{"formula": "Ba3TaTi2O9", "sg": "P-3m1", "xc": "MACE-MPA-0 (machine-learned potential)", "second-order elastic constant C44 [GPa]": 84.93, "isotropic Poisson ratio (VRH)": 0.257, "longitudinal wave velocity of the polycrystalline aggregate [km/s]": 6.390, "polycrystalline shear wave velocity [km/s]": 3.653, "Debye temperature ΘD from the average sound velocity [K]": 506.5}
{"formula": "Cd4Hg2SeTe5", "sg": "Cm", "case": "at 1 GPa", "xc": "HSE", "calculated lowest direct bandgap [eV]": 0.903}